First-principles data

When Sc on Hf's site next to a vacancy of O in HfZrO4 (Pc) (on the O site with 2 Hf + 1 Zr neighbours at a mean 2.11 Å, net spin 0 μB at charge +1 and 1 μB at charge 0) is calculated with HSE06 hybrid DFT (remark: such barriers missed their lab check, and real ones can be far lower), the Marcus capture barrier (electron capture at charge +1) is 0.04 eV.
When Mg on Si's site next to interstitial H in β-Si3N4 (P63/m) (net spin 1 μB at charge 0 and 0 μB at charge -1, in a metastable form at charge -1) is calculated with HISS (remark: such barriers missed their lab check, and real ones can be far lower), the Marcus capture barrier (hole capture at charge -1) is 0.03 eV.
When vanadium (V, which isn't a vacancy) on Zr's site in monoclinic ZrO2 (P21/c) (net spin 1 μB at charge 0 and 2 μB at charge -1) is calculated with DD-r2SCAN (remark: the carrier changes its orbital on the way; such barriers missed their lab check, and real ones can be far lower), the Marcus capture barrier (electron capture at charge 0) is 0.78 eV.
When Cl_C–As_Si in 4H-SiC (Si at the h site, C at the k site, total moment 0 μB for q = +2 and 1 μB for q = +1, metastable geometry for q = +1) is calculated with HISS (remark: other motions may carry the capture; the carrier moves to other atoms on the way, and a lower barrier may exist; such barriers missed their lab check, and real ones can be far lower), the Marcus capture barrier (electron capture at charge +2) is 0.03 eV.
We ran HSE06 hybrid DFT on a C_i center in C (Fd-3m) (M_tot = 1 μ_B at q = +1, M_tot = 0 μ_B at q = 0) (remark: the spin is unsure; may be a broken-symmetry spin state; other motions may carry the capture; such barriers missed their lab check, and real ones can be far lower) and found that its Marcus capture barrier (hole capture at charge 0) is 1.07 eV.
When Se on O's site in beta-Ga2O3 (C2/m) (on the O site with 3 Ga neighbours at a mean 1.91 Å, net spin 0 μB at charge +4 and 1 μB at charge +3, in a metastable form at charge +4) is calculated with HSE06 hybrid DFT (remark: it has rearranged away from the named sites; one charge is never the lowest (negative U); an unsure charge correction; the carrier changes its orbital on the way; such barriers missed their lab check, and real ones can be far lower), the Marcus capture barrier (electron capture at charge +4) is 0.03 eV.
We ran HISS on a vanadium atom occupying an Al lattice site in α-Al2O3 (M_tot = 1 μ_B at q = +1, M_tot = 2 μ_B at q = 0) (remark: such barriers missed their lab check, and real ones can be far lower) and found that its Marcus capture barrier (hole capture at charge 0) is 0.45 eV.
When H_i–N_O in c-In2O3 (M_tot = 0 μ_B at q = +2, M_tot = 1 μ_B at q = +1, metastable state at q = +2) is calculated with HISS (remark: one charge is never the lowest (negative U); a lower electronic state was found; one vibration describes it poorly; from an extrapolated curve; such barriers missed their lab check, and real ones can be far lower), the Marcus capture barrier (electron capture at charge +2) is 0.13 eV.
We ran r2SCAN meta-GGA on Vac_Si–Sn_Si in quartz (SiO2) (P3_221) (M_tot = 0 μ_B at q = 0, M_tot = 1 μ_B at q = -1) (remark: a lower electronic state was found; the same atoms are lower as another defect; the carrier changes its orbital on the way; one vibration describes it poorly; such barriers missed their lab check, and real ones can be far lower) and found that its Marcus capture barrier (electron capture at charge 0) is 0.53 eV, its classical capture barrier from the configuration-coordinate curves (hole capture at charge -1) is 0.03 eV and its Marcus capture barrier (hole capture at charge -1) is 0.02 eV.
When P_Ge–P_Ge in Ge (M_tot = 1 μ_B at q = +1, M_tot = 0 μ_B at q = 0) is calculated with DD-r2SCAN (remark: the pair isn't bound at some charges; such barriers missed their lab check, and real ones can be far lower), the Marcus capture barrier (electron capture at charge +1) is 0.08 eV, the classical capture barrier from the configuration-coordinate curves (hole capture at charge 0) is 0.06 eV and the Marcus capture barrier (hole capture at charge 0) is 0.06 eV.
When an O_i center in MgO (M_tot = 0 μ_B at q = 0, M_tot = 1 μ_B at q = -1) is calculated with r2SCAN meta-GGA (remark: one charge is never the lowest (negative U); from an extrapolated curve; such barriers missed their lab check, and real ones can be far lower), the Marcus capture barrier (electron capture at charge 0) is 0.19 eV and the Marcus capture barrier (hole capture at charge -1) is 0.13 eV.
When Si on Hf's site next to a vacancy of O in monoclinic HfO2 (P21/c) (on the O site with 3 Hf neighbours at a mean 2.08 Å, net spin 0 μB at charge -2 and 1 μB at charge -3, in a metastable form at charge -2) is calculated with HISS (remark: it has rearranged away from the named sites; one charge is never the lowest (negative U); from an extrapolated curve; such barriers missed their lab check, and real ones can be far lower), the Marcus capture barrier (electron capture at charge -2) is 0.05 eV.
We ran DD-r2SCAN on N_i–Bi_Si in Si (M_tot = 1 μ_B at q = +1, M_tot = 0 μ_B at q = 0) (remark: such barriers missed their lab check, and real ones can be far lower) and found that its Marcus capture barrier (hole capture at charge 0) is 0.00 eV.
We ran DD-r2SCAN on vanadium (V, which isn't a vacancy) on Ti's site in rutile TiO2 (P42/mnm) (net spin 1 μB at charge 0 and 2 μB at charge -1) (remark: depends on the cell's size; such barriers missed their lab check, and real ones can be far lower) and found that its Marcus capture barrier (electron capture at charge 0) is 0.01 eV.
We ran DD-r2SCAN on a vacancy of Se in 2H-WSe2 (P63/mmc) (net spin 0 μB at charge 0 and 1 μB at charge -1) (remark: such barriers missed their lab check, and real ones can be far lower) and found that its Marcus capture barrier (electron capture at charge 0) is 0.10 eV and its Marcus capture barrier (hole capture at charge -1) is 2.26 eV.
When a Sb_Cd center in CdTe (M_tot = 0 μ_B at q = +1, M_tot = 1 μ_B at q = 0) is calculated with DD-r2SCAN (remark: one vibration describes it poorly; from an extrapolated curve; such barriers missed their lab check, and real ones can be far lower), the Marcus capture barrier (electron capture at charge +1) is 0.05 eV.
When H_i–O_As in GaAs (M_tot = 0 μ_B at q = +2, M_tot = 1 μ_B at q = +1) is calculated with r2SCAN meta-GGA (remark: one charge is never the lowest (negative U); other motions may carry the capture; one vibration describes it poorly; such barriers missed their lab check, and real ones can be far lower), the Marcus capture barrier (electron capture at charge +2) is 0.02 eV.
When W_In–Hf_In in InGaZnO4 (P2/m) (ordered cation sublattice, on the In site of 6 O neighbours (2.19 Å mean bond length) and the In site of 6 O neighbours (2.19 Å mean bond length), net spin 1 μB at +3, 2 μB at +2, in a metastable state at +2) is calculated with HSE06 hybrid DFT (remark: the pair isn't bound at some charges; from an extrapolated curve; such barriers missed their lab check, and real ones can be far lower), the Marcus capture barrier (electron capture at charge +3) is 0.06 eV and the Marcus capture barrier (hole capture at charge +2) is 0.56 eV.
We ran DD-r2SCAN on vanadium (V, which isn't a vacancy) on Ga's site in zinc-blende GaP (F-43m) (net spin 2 μB at charge 0 and 3 μB at charge -1) (remark: such barriers missed their lab check, and real ones can be far lower) and found that its Marcus capture barrier (electron capture at charge 0) is 0.36 eV.
When a vanadium atom occupying a La lattice site in hexagonal La2O3 (M_tot = 3 μ_B at q = -1, M_tot = 4 μ_B at q = -2, metastable state at q = -1) is calculated with r2SCAN meta-GGA (remark: it has rearranged away from the named sites; from an extrapolated curve; such barriers missed their lab check, and real ones can be far lower), the Marcus capture barrier (electron capture at charge -1) is 0.12 eV.
When Vac_Ga–Si_Ga in GaN (M_tot = 1 μ_B at q = +1, M_tot = 2 μ_B at q = 0) is calculated with DD-r2SCAN (remark: the spin is unsure; may be a broken-symmetry spin state; the carrier's state changes on the way, so the curve is extrapolated; the carrier changes its orbital on the way; such barriers missed their lab check, and real ones can be far lower), the Marcus capture barrier (electron capture at charge +1) is 1.39 eV.
We ran HSE06 hybrid DFT on a N_O center in cubic Y2O3 (Ia-3) (M_tot = 1 μ_B at q = +4, M_tot = 2 μ_B at q = +3, metastable state at q = +3) (remark: it has rearranged away from the named sites; one charge is never the lowest (negative U); a lower electronic state was found; such barriers missed their lab check, and real ones can be far lower) and found that its Marcus capture barrier (electron capture at charge +4) is 0.68 eV.